Simulation summary

UFe3B2 (No. 191), (0001) biaxial strain, ε_∥ = +4.5%, ε_⊥ = 0
functional: DFT (r2SCAN)
remark: without LO-TO splitting
highest optical phonon frequency at Γ: 611 cm^-1

ZrCoSi (Pnma), +3% biaxial strain in the (100) plane, other dimensions held
functional: r²SCAN+SOC
density of states N(E) averaged over approximately E_F ± 0.4 eV: 0.697 states/eV per atom